Calculations on the band of the symmetric Si-Cl stretch of Cl bonded to Si (mixed with the motion of the slab's own bonds; Si-Si stretch of Si bonded to three Cl and Si; the lower in wavenumber of 2 such; one mode per cell) at the reacting site after the step SiCl4(g) → SiCl3* + Cl* (at two bonded surface atoms (bare Si and bare Si)) on otherwise H-terminated Si(110) (in-plane cell area of 1.3 nm²) with rev-vdW-DF2 (remark: not checked against measurements; the product may have lower forms; less sure, as it couples to atoms that were held) yield an infrared intensity (per cell, field normal to the surface) of 2.8 km/mol.
Calculations on the band of the bend of OH bonded to Si (the highest in wavenumber of 3 such; one mode per cell) at the reacting site before the step O-H* + Hf(NEtMe)4 → O-Hf(NEtMe)3* + HNEtMe on a-SiO2 (4.1 OH/nm²) (in-plane cell area of 1.5 nm²) with PBEsol (remark: not checked against measurements; one small patch, and a learned potential made the glass) yield an infrared intensity (per cell, field normal to the surface) of 21 km/mol.